DFT results

orthorhombic Sr₄Ga₆O₁₃ (space group Iba2, No. 45) was studied in HSE06, where its formation energy equals -2.28 eV/atom.

Within r2SCAN, rhombohedral Y₃MoO₆ (space group R-3, No. 148) is found to have a formation energy of -3.33 eV/atom.

Within optB86b-vdW, cubic Ge₇PF₃₂ (space group I-43m, No. 217) is found to have a formation energy of -2.37 eV/atom.

hexagonal LaNiZn₄ (space group P-6m2, No. 187) was studied in r2SCAN, where its formation energy equals -0.35 eV/atom.

Within r2SCAN, K6PdSn2 (space group R-3m) is found to have a formation energy of -0.18 eV/atom.

Within optB86b-vdW, ScAl16Sb15O48 (space group R3) is found to have a formation energy of -2.36 eV/atom.

Within r2SCAN, orthorhombic Sr₂HfS₄ (space group Pbam, No. 55) is found to have a formation energy of -2.18 eV/atom.

MgBe2Se3 (space group Cmc21) was studied in HSE06, where its formation energy equals -1.07 eV/atom.